Simulation summary

With r2SCAN meta-GGA, we obtain for HfFeAl3 [Pnma] a nearest neighbours (Fe–Al) of 2.36 Å and a nearest neighbours (Hf–Fe) of 2.79 Å.
With r2SCAN meta-GGA, we obtain for NiAu$_{2}$Zn$_{5}$ [I4/mmm] a wavelength (dip in reflectance) of 580 nm and a reflectance (dip in reflectance) of 54 %.
With r2SCAN+U shifted to the HSE06 gap, we obtain for ZnNi$_{3}$O$_{7}$ [R$\bar{3}$] a refractive index at 589 nm (across c) of 3.33 and a refractive index at 589 nm (along c) of 2.72.
With r2SCAN meta-GGA, we obtain for HfNiCuSi2 [I-4m2] a shear modulus of 89.3 GPa, a Young's modulus of 229 GPa, a Poisson ratio of 0.28, a density of 8.69 g/cm³, a hydrostatic bulk modulus of 177 GPa and a universal anisotropy index of 0.18.
Calculations on MgGeIrO$_{6}$ [P$\bar{3}$1c] with r2SCAN meta-GGA yield a nearest neighbours (Ge–O) of 1.89 Å, a nearest neighbours (Ir–O) of 1.93 Å and a nearest neighbours (Mg–O) of 2.13 Å.
With r2SCAN meta-GGA, we obtain for WNi2Zn [P4/mmm] a wavelength (dip in reflectance) of 460 nm and a reflectance (dip in reflectance) of 48 %.
Calculations on Sc4HfAg3 [P4/mmm] with r2SCAN meta-GGA yield a states at Fermi level with spin-orbit coupling of 0.86 per eV per atom.
Calculations on C$_{6}$H$_{6}$NO$_{6}$P [P2$_{1}$] with r2SCAN+rVV10 shifted to the HSE06 gap yield a refractive index at 589 nm (at 51° from c) of 1.62, a refractive index at 589 nm (at 37° from a) of 1.91 and a refractive index at 589 nm (along b) of 1.92.
With r2SCAN+rVV10, we obtain for C$_{6}$H$_{13}$ClN$_{2}$ [Cmc2$_{1}$] a mean Bader charge (C) of 0.29 e, a mean Bader charge (H) of 0.09 e, a mean Bader charge (N) of -1.06 e and a mean Bader charge (Cl) of -0.77 e.
Calculations on Yb$_{2}$Au [Pnma] with r2SCAN meta-GGA yield a wavelength (dip in reflectance) of 720 nm and a reflectance (dip in reflectance) of 55 %.
With r2SCAN meta-GGA, we obtain for La$_{3}$RuAl [P$\bar{1}$] a unscreened plasma energy of free electrons of 2.18 eV, a least unscreened plasma energy over polarisations of 1.88 eV, a lowest plasmon of 11.51 eV, a plasmonic quality −ε1/ε2 at 633 nm of 0.15, a sunlight absorbed by an opaque piece of 40 % and a daylight through a 10 nm film of 22 %.
With r2SCAN meta-GGA, we obtain for CsPdF$_{3}$ [Pm$\bar{3}$m] a volume of 17 Å³ per atom.
Calculations on Ru₂K₃RbO₈ [P3̄m1] with r2SCAN meta-GGA yield an electrons per atom (filled shells, Rb 4p) of 5.9, a band centre from the valence band top (filled shells, Rb 4p) of -10.37 eV, an electrons per atom (filled shells, K 3p) of 6.0, a band centre from the valence band top (filled shells, K 3p) of -13.71 eV, an electrons per atom (filled shells, Ru 4d) of 5.4 and a band centre from the valence band top (filled shells, Ru 4d) of -5.77 eV.
With r2SCAN meta-GGA, we obtain for CePtSi [I41md] a largest spin moment within a sphere of 0.86 μB and a best other order less best altermagnet of -22 meV per magnetic atom.
Calculations on WRh$_{6}$Sb [P4/mmm] with r2SCAN meta-GGA yield a nearest neighbours (Rh–Rh) of 2.67 Å, a nearest neighbours (W–Rh) of 2.67 Å and a nearest neighbours (Rh–Sb) of 2.74 Å.
Calculations on SrCePt2As2 [P-3m1] with r2SCAN meta-GGA yield a site moments (Ce) of 0.86 μB.